Simulation summary

DFT (r2SCAN) predicts that rhombohedral HfZrTaSe₆ in R3 (remark: doubtful: it includes the strain energy of another functional's geometry) has a formation energy of -1.31 eV per atom. DFT (r2SCAN) gives tetragonal Pd₅SnPb in P4/mmm (+1% strain applied along the [001] axis) a mean transverse strain of -0.396 %. DFT (r2SCAN) gives orthorhombic hafnium zirconate in Cmmm (+0.75% shear deformation between [100] and [001]) (remark: doubtful) a mean electron effective mass of 0.88 electron masses. DFT (r2SCAN) gives trigonal Ta₂CrGe₃C₆ in P3m1 (at the lattice parameters of Ta₂TiGe₃C₆) an elastic constant C13 of 80.19 GPa, an elastic constant C33 of 322.2 GPa, an elastic constant C44 of 62.93 GPa, a largest spin moment on one atom of 2.197 μB, a Poisson's ratio (Hill average) of 0.262 and a longitudinal speed of sound in a polycrystal of 6.227 km/s. SOGGA predicts that Hf2Nb2Ge3 in C2/m has a computed band gap of 0.00 eV. MACE-MPA-0 (machine-learned potential) gives orthorhombic Nb₂WMo₅ in Imm2 a volume of 16.3 Å³ per atom. HSEsol predicts that rhombohedral silver gallium disulfide in R3m has a mean electron effective mass of 0.31 electron masses. DFT (r2SCAN) gives triclinic Mg₃HgZn₂S₆ in P1 (ordering with P1 symmetry, 50% of pairs unlike) a hole mass (harmonic mean over directions) of 0.667 m_e. PET-OMat-S (machine-learned potential) predicts that tetragonal CaPb₄S₅ in I4/m has a shear modulus (Hill average) of 28.23 GPa, a Young's modulus (Hill average) of 71.94 GPa, an elastic constant C11 of 110.5 GPa, an elastic constant C12 of 30.01 GPa, an elastic constant C13 of 17.73 GPa and an elastic constant C33 of 126.1 GPa. PET-OMat-S (machine-learned potential) gives triclinic Zr₁₀MnW in P-1 a formation energy of 0.04 eV per atom. DFT (r2SCAN) gives trigonal Sn₃Ge₂Si₇ in P3m1 a volume of 24.0 Å³ per atom. MACE-MPA-0 (machine-learned potential) gives tetragonal CrNi₄ in I4/m an elastic constant C44 of 139.0 GPa, a Poisson's ratio (Hill average) of 0.290, a longitudinal speed of sound in a polycrystal of 6.269 km/s, a transverse speed of sound in a polycrystal of 3.410 km/s and an elastic Debye temperature of 508.0 K. EAM (force field) gives orthorhombic W₂Co₃Ag₃ in Amm2 (under an applied pressure of 7.5 GPa) (remark: doubtful: it relaxed to a cell whose proportions differ from the given one's by over 8%) a volume of 14.0 Å³ per atom. HSE12s predicts that tetragonal Ir₅GaAl₄ in P4/mmm has a computed band gap of 0.00 eV. DFT (r2SCAN) gives RbPrO2 in R-3m a density of states within about 0.2 eV of the Fermi level of 0.931 states/eV per atom, a mean Fermi velocity of 0.818 10⁵ m/s, a spin polarisation near the Fermi level of 100 % and a largest spin moment on one atom of 1.866 μB. WC predicts that monoclinic LuHOSe in P2₁/m (remark: doubtful: it includes the strain energy of another functional's geometry) has a formation energy of -1.94 eV per atom.